First-principles data

DFT-r2SCAN run on Cs3Mo2O7Br in P63/mmc finished: rms displacement at 298 K (Br, c) = 0.141 Å, rms displacement at 298 K (Br, perpendicular to c) = 0.209 Å
DFT-r2SCAN run on Cs2KRh(CN)6 in P21/c finished: rms displacement at 298 K (Rh, a) = 0.156 Å, rms displacement at 298 K (Rh, b) = 0.140 Å, rms displacement at 298 K (Rh, c) = 0.155 Å, rms displacement at 298 K (C, a) = 0.182 Å, rms displacement at 298 K (C, b) = 0.168 Å, rms displacement at 298 K (C, c) = 0.185 Å
DFT-r2SCAN run on rhombohedral ordered Ba0.5Ca0.5SeO4 in R-3 finished: rms displacement at 298 K (Ba, c) = 0.109 Å, rms displacement at 298 K (Ba, perpendicular to c) = 0.111 Å, rms displacement at 298 K (Ca, c) = 0.104 Å, rms displacement at 298 K (Ca, perpendicular to c) = 0.106 Å, rms displacement at 298 K (Se, c) = 0.101 Å, rms displacement at 298 K (Se, perpendicular to c) = 0.090 Å
DFT-r2SCAN run on orthorhombic Ba1 Dy2 O4 in Pnma finished: rms displacement at 298 K (Ba, a) = 0.077 Å, rms displacement at 298 K (Ba, b) = 0.076 Å, rms displacement at 298 K (Ba, c) = 0.084 Å, rms displacement at 298 K (Dy, a) = 0.068 Å, rms displacement at 298 K (Dy, b) = 0.061 Å, rms displacement at 298 K (Dy, c) = 0.066 Å